Computed values

| Formula | Symmetry | Method | Shear modulus of elasticity [GPa] | Young's modulus (Y) [GPa] | ν | Volumetric mass density [g/cc] | Hydrostatic bulk modulus [GPa] | Universal anisotropic index |
|---|---|---|---|---|---|---|---|---|
| Y4InGa12 | Im-3m, #229 | r²SCAN | 23.0 | 62.5 | 0.36 | 6.49 | 73.0 | 1.2 |